Simulation summary

When cerium-doped cubic SrTiO$_3$ (space group Pm-3m), 12.5% Ti-site substitution, 2.1×10²¹ cm⁻³ (periodic array of neutral dopants, at the undoped r2SCAN lattice, no spin-orbit coupling) is calculated with HSE06 on r²SCAN geometries (remark: not checked against measurements; forms that distort the whole host were lower), the dopant-induced VB edge shift (host-core reference) is -0.102 eV, the Bloch spectral weight of the VB edge is 98 %, the Ce-projected weight of the valence-band edge is 0.0 %, the CBM shift upon doping, with host-core alignment is 0.088 eV, the Bloch character retained by the conduction band edge is 67 % and the proportion of the CBM wavefunction residing on Ce is 0.3 %.

We ran HSE06 ΔSCF on r²SCAN+rVV10 geometries on an N atom (bonded to 2 C and Zr, and to Hf of the surface; one of 2 alike) of intact adsorbed Zr(NMe2)4 on fluorinated monoclinic HfO2(-111), with 18.3 F per nm² (coverage 0.76 per nm²) (remark: its lab check passed, but had no case like this; the surface is metastable, as it has a lower form; a bond of the surface opens) and found that its N 1s BE (vs. E$_{vac}$ of the adsorbate-free surface, one-point calibration to experiment) is 405.05 eV.

When a near-interface Ga dangling bond (three N neighbours) with an extra Cl, SiO$_2$ on GaN(1-100) (0.6 Å into the GaN from interface 1) is calculated with HSE06 (remark: one site in one model; the site was built around H, so may be tight; a lower structure may be missing; not checked against measurements), the final-minus-initial energy of the passivation reaction, exchanging atoms with molecular Cl$_2$, at E$_F$ = E$_v$ + E$_g$/2 of GaN is -0.36 eV and the passivation energy E$_{pass}$ (HCl in, 1/2 H$_2$ out, negative = exothermic) at midgap Fermi level of GaN is 0.62 eV.

When the breaking of the Ti-O bond in a cluster model of TiO$_2$, Ti(OH)$_2$F-OTi(OH)$_3$, on reaction with F⁻ in the aqueous phase (3 further explicit waters, etchant at 1 mol/L, a path on which the metal first binds the new group) is calculated with LC-ωPBE-D3(BJ)/SMD//B3LYP-D4 (remark: this method missed its lab check; includes the metal's uptake of water; the metal may hold too few waters; forms with a further bridge, which can be much lower, were left out), the G(reactant complex) − G(separated reactants) at 25 °C is 6.5 kJ/mol, the Gibbs free energy of the first transition state (Ti-F bond formation) relative to the separated reactants at 25 °C is 20.6 kJ/mol and the relative Gibbs energy ΔG of INT2 (bond uncleaved, incoming non-water group bound to the metal, 25 °C, separated reactants as zero) is -15.0 kJ/mol.

We ran ωB97X-D3(BJ) on the gas-phase addition OsO4 + GeH4 → OsO2(GeH3O)(OH) and found that its S(products) − S(reactants) at 298 K and 1 bar is -113.6 J/(mol K) and its ZPE contribution to the enthalpy of reaction is 15.5 kJ/mol.

When the elementary step Si$_3$H$_8$* → SiH$_3$SiH$_2$* + SiH$_3$* on the Si-terminated tetragonal MoSi$_2$(112) slab bearing 9.7 CO species per nm² (1.24 nm² cell) is calculated with r²SCAN+rVV10//rev-vdW-DF2 (remark: the same calculation in rev-vdW-DF2 missed its lab check on clean surfaces' barriers; the surface itself rearranges; the layer rearranges into a lower form than its reference; the layer has a lower arrangement that the search missed; counts from the reactant's rearranged layer; may include a further rebuilding of the surface; only an estimate, as no saddle converged), the reaction barrier measured from the adsorbed reactant is 2.98 eV.

We ran ωB97M-V/SMD//B3LYP-D4 on the intermediate in the aqueous oxidation of the Si-H bond of SiH2(GeH3)-H (a cluster model of SiGe) by H2O2 with HF (3 further explicit waters, etchant at 1 mol/L, its parts already together, multistep oxidation; at this point: adduct) and found that its Wiberg bond index (WBI) for the Si-H bond to the departing group is 0.89, its IAO atomic charge at the Si centre is 0.63 e, its leaving-hydrogen IAO charge is -0.18 e and its Wiberg bond order of the new Si–O bond is 0.30.

When the complex formed by fluorine incorporated on the oxygen sublattice and an oxygen-site vacancy ($\mathrm{F_{O}}$–$\mathrm{V_{O}}$) in alpha-quartz SiO$_2$ (net spin 0 μB at charge +3 and 1 μB at charge +2, in a metastable form at charge +3) is calculated with r2SCAN (remark: one charge is never the lowest (negative U); the pair isn't bound at some charges; an unsure charge correction; one vibration describes it poorly; from an extrapolated curve; such values missed their lab check), the Huang–Rhys factor S for relaxation in charge state +3 from the geometry of charge state +2 is 65.

When wz-BeO (stress-free, uniform polarization reversal through the layered hexagonal structure) is calculated with HSE06 on r²SCAN+rVV10 geometries (remark: not checked against measurements; the saddle didn't fully converge; the band's highest image may be no saddle), the ΔE$_{sw}$ (switching barrier) is 286.7 meV per formula unit.

When the homogeneous gas-phase protolytic reaction between Hf(NH$_2$)$_2$F$_2$ and NH$_3$ producing Hf(NH$_2$)$_3$F and HF is calculated with CCSD(T)//ωB97X-D3(BJ) (remark: the same calculation in ωB97M-V missed its lab check on transition metals' reaction enthalpies), the enthalpy change of the reaction at 298 K is 109.4 kJ/mol.

When Pd(111) slab, initially bare, with O surface coverage of 22.9 atoms per square nanometre (0.79 nm² cell) is calculated with RPBE//r²SCAN+rVV10 (remark: a rebuilt layer, which a real surface needn't reach; its electronic state is in doubt; r2SCAN+rVV10 missed its lab check on level shifts; r2SCAN+rVV10's magnetism here may be an artefact), the work function Φ is 5.88 eV and the Φ(modified) − Φ(unmodified) is 0.86 eV.

We ran B2GP-PLYP-D3(BJ)//ωB97X-D3(BJ) on gaseous Zr(SiMe3)(OMe)3 (name: trimethoxo(trimethylsilyl)zirconium) (remark: not checked against measurements) and found that its vertical ionisation energy (VIE) is 7.37 eV and its adiabatic IE is 6.73 eV.

When W(NtBu)2(NMe2)2 adsorbed on bare Si0.5Ge0.5(100), with buckled dimers (p(2×2)) (coverage 0.41 per nm², intact) is calculated with ωB97M-V//r²SCAN+rVV10 (remark: the same calculation in r2SCAN+rVV10 missed its lab check; partly dissociated, with a bond stretched by over 18%; one random arrangement of the alloy), the adsorption energy E$_{ads}$ (negative = exothermic) is -3.50 eV.

We ran HSE06 on r²SCAN geometries on a Zn atom (bonded to 4 O; 3.52 Å from the defect) at an O vacancy holding one H (charge +1; as H on metal; the missing O was bonded to 2 Ga and 1 Zn; nearest metals Ga at 1.8 Å, Ga at 1.9 Å, Zn at 2.6 Å, Zn at 2.9 Å and Ga at 3.3 Å) in a-Ga-Zn-O (cation ratio Ga:Zn = 1:1) (remark: such values missed their lab check; a learned potential made the glass) and found that its ⁶⁷Zn quadrupole coupling constant (C_Q) is -17.9 MHz.

When SnS-structured monolayer SiSe (in a form with no polar shift, on the polar form's lattice) is calculated with LDA (remark: not checked against measurements; the gap closes away from the polar form, so it's sensitive to the k-mesh; the gap closes, so it's sensitive to the k-mesh), the energy referenced to the polar state is 59.65 meV per 4-atom cell.

We ran r²SCAN+rVV10 on adsorbed W(CO)$_6$ on 4H-SiC(0001):H with every surface Si site bearing one H (coverage 1.02 per nm², intact) (remark: not checked against measurements) and found that its adsorption energy E$_{ads}$ (negative = exothermic) is -0.30 eV.

When an In atom (bonded to 6 O; 2.50 Å from the defect) at an O vacancy with one H 4.1 Å away (charge -1; as H on metal; the missing O was bonded to 2 In and 2 Zn; the metals nearest to the vacant site are Zn at 1.6 Å, In at 1.8 Å, In at 2.5 Å, In at 3.1 Å and Zn at 3.3 Å) in a-In-Zn-O (cation ratio In:Zn = 1:1) is calculated with r2SCAN (remark: such values missed their lab check, which had only other elements; a learned potential made the glass; metals trap two of the electrons, and in HSE06 such forms are almost never as stable as charge +1), the C_Q(¹¹⁵In) is 116 MHz and the quadrupole asymmetry parameter η is 0.34.

When an ordered monolayer of the alkyne C6H10 (R-C≡CH → RCC* + ½ H2, R = butyl) on (111) face of bare platinum (3.75 molecules per nm², 1 per cell) is calculated with optB88-vdW on rev-vdW-DF2 geometries (remark: not checked against measurements; noisy by about 0.05 eV), the bare-substrate work function is 6.00 eV.

We ran LAK on r²SCAN geometries on SiGe (space group F-43m) doped with 7.3×10²⁰ cm⁻³ S occupying 3.12% of the Ge sublattice (ordered alloy, periodic array of neutral dopants, at the undoped r2SCAN lattice, site symmetry -43m, no spin-orbit coupling) (remark: not checked against measurements) and found that its computed bandgap of the undoped material is 1.112 eV.

When a Zn atom (bonded to 5 O; 3.81 Å from the defect) at an O vacancy holding one H (charge +1; as H on metal; the missing O was bonded to 1 In, 1 Ga and 1 Zn; nearest metals Zn at 1.9 Å, In at 2.2 Å, In at 3.0 Å, Zn at 3.1 Å and Zn at 3.1 Å) in amorphous In-Ga-Zn oxide (In:Ga:Zn = 2:1:3) is calculated with HSE06 on r²SCAN geometries (remark: such values missed their lab check; a learned potential made the glass; includes a lasting rearrangement of the glass), the ⁶⁷Zn quadrupole coupling constant (C_Q) is -11.6 MHz.

We ran r²SCAN+rVV10 on rocksalt-structured GaN with 2.08% of its cation sites taken by Li and 4.17% by Hf (stress-free, one quasi-random Ga45Hf2LiN48 cell) (remark: this method missed its lab check) and found that its total energy relative to the wurtzite structure is 771.2 meV per formula unit.

We ran HSE06 ΔSCF on r²SCAN+rVV10 geometries on an Al atom (in C2H6Al; bonded to 2 C, and to 2 O of the surface) of the adsorbed product of the step O-H* + AlMe3 → O-AlMe2* + CH4 on OH-terminated GaN(0001) with H$_2$O replacing OH on one in four of the top Ga atoms (coverage 0.95 per nm²) (remark: its lab check passed, but had no case like this; the slab has an unscreened polarization field; the surface is metastable, as it has a lower form; the slab's own field lowers the top's lines by roughly 0.2 eV against the substrate's; its calibration, in a metal, may not carry over; the product may have lower forms) and found that its Al 2p3/2 BE (vs. E$_{vac}$ of the adsorbate-free surface, one-point calibration to experiment) is 78.25 eV.

When the complex formed by gallium incorporated on the aluminum sublattice and oxygen incorporated on the nitrogen sublattice ($\mathrm{Ga_{Al}}$–$\mathrm{O_{N}}$) in wurtzite AlN (charge 0, spin 1/2, about Cs symmetry, nucleus: Al with 4 N at 1.89 to 1.90 Å, 5.34 Å from the atom with the most spin, mean of 2 alike) is calculated with HSE06 (remark: this charge is never the stable one; the isotropic part lacks core polarization), the isotropic component of the aluminum-27 hyperfine interaction is 7.30 MHz and the ²⁷Al anisotropic hyperfine constant b (A∥ = a + 2b) is 0.40 MHz.

When the dissociation of SiH$_3$CH$_3$* into CH$_3$* and SiH$_3$* on the Si-terminated Mo$_3$Si(110) slab precovered by N(CH$_3$)$_2$ at 3.7 per nm² (1.35 nm² cell) is calculated with harmonic transition-state theory on RPBE//rev-vdW-DF2 (remark: the layer rearranges into a higher form than its reference, and a lower one may exist; the search may have missed a lower arrangement of the layer), the log10 k$_f$(200 °C) in s⁻¹ is -6.1, the log10 k$_f$(300 °C) in s⁻¹ is -2.8, the log10 k$_f$(400 °C) in s⁻¹ is -0.5, the base-10 logarithm of the per-site reverse rate constant in s⁻¹ at 300 °C and unit coverages is 9.6 and the base-10 logarithm of the reaction probability per incident gas molecule at 300 °C, if not blocked by the layer is -17.2.

We ran RPBE on H at the coincidence interface of Ir(111) with β-Si3N4(0001) (one solute atom per 1.60 nm², matched at 25:3 surface cells, rotated by 30°, Si3N4 strained by 3.2% and 3.2%) (remark: the same calculation in r2SCAN missed its lab check; an idealized interface, with no sites tried inside the Si3N4; the fracture surfaces are metastable) and found that its effect of solute on work of separation, per solute atom, Rice-Wang (positive = cohesion-enhancing, negative = embrittling), Ir-side fracture surface carrying the solute is 0.40 eV.

We ran ωB97M-V/SMD//B3LYP-D4 on Si-O bond breaking in silicon oxynitride (modeled by the cluster Si(NH$_2$)(OH)$_2$-OSiH$_3$) by H2O with assistance from NH$_3$ in aqueous solution (3 further explicit waters, etchant at 1 mol/L, associative path) (remark: this method missed its lab check; probably overstates the barrier, as another protonated group would leave first) and found that its gas-phase electronic contribution to ΔG‡ at 25 °C is 110.0 kJ/mol, its implicit solvation term in ΔG‡ (25 °C) is -41.2 kJ/mol, its ΔZPVE term in ΔG‡ (25 °C) is -5.2 kJ/mol, its thermal enthalpy correction to ΔG‡ (excluding ZPE) at 25 °C is -0.1 kJ/mol and its entropic contribution (−TΔS‡) to the Gibbs free energy of activation at 25 °C is -1.4 kJ/mol.

We ran r²SCAN+rVV10 on rev-vdW-DF2 geometries on an ordered monolayer of the amine C10H6F17N (R-NH2 → RNH2*, R = 1H,1H,2H,2H-perfluorodecyl) on bare θ-TaN(0001), ending in Ta (3.84 molecules per nm², 2 per cell) (remark: this kind of calculation missed its lab check; such changes were mostly too negative) and found that its work function difference (coated minus uncoated) is -1.19 eV.

We ran r2SCAN on gold incorporated on the gallium sublattice ($\mathrm{Au_{Ga}}$) in cubic GaAs (net spin 1 μB at charge -1 and 0 μB at charge -2) (remark: this method missed its lab check) and found that its ε(-/2-) − E$_v$ is 0.61 eV and its E$_c$ − ε(-/2-) is 0.34 eV.

We ran optB88-vdW//rev-vdW-DF2 on atomic iodine bound to Ru(0001) in the presence of 2.5 preadsorbed acac ligands per nm² (1.59 nm² cell, acac: acetylacetonate) (remark: the same calculation in rev-vdW-DF2 missed its lab check on clean surfaces) and found that its E$_{ads}$ (negative if bound) is -3.49 eV.

We ran LDA on In/Sb co-substituted rutile TiO$_2$ (1 In and 1 Sb per 16 f.u., each replacing one Ti) (lowest arrangement found, stress-free, space group Fmm2, the ideal rutile cell's axes a ≤ b) (remark: not checked against measurements; the rutile cell can't hold a distortion that may lower it; functionals disagree on whether it's polar; undoped rutile TiO2 comes out much too soft; includes local shifts around the defects) and found that its mean polar displacement Δ_Ti along a is 0.000 Å, its mean polar off-centring of titanium along the b axis is 0.000 Å and its mean polar off-centring of titanium along the c axis is 0.030 Å.

When the gas-phase reaction Ti(nPr)(OMe)3 → Ti(OMe)3 + nPr is calculated with a collision-limit estimate on ωB97M(2)//PBE0-D3(BJ) (remark: not checked against measurements), the log10(k∞,max/s⁻¹) at 200 °C is -4.7, the log10(k∞,max/s⁻¹) at 300 °C is -0.3 and the log10(k∞,max/s⁻¹) at 400 °C is 2.8.

When the band of the antisymmetric Rh-N stretch of N bonded to two C and two Rh (mixed with the skeletal bend at N bonded to two C and two Rh; one mode per cell) at the reacting site before the step NMe2* + H* → HNMe2 (earlier: HNMe2 dissociates at a bond to H) on clean (111) surface of rhodium (1.0 nm² cell) is calculated with rev-vdW-DF2 (remark: not checked against measurements), the absolute IR intensity A per cell (E-field perpendicular to the surface) is 0.0 km/mol.